Calculated properties

Q: What does MACE-MPA-0 (machine-learned potential) give for CuZnCd2Ge2O8 (#6) (remark: doubtful: the cell and its end members may not have kept one structure)?
A: The formation energy referenced to the Pmc21 phases of CdZnGeO4 and CdCuGeO4 is 4.129 meV per atom.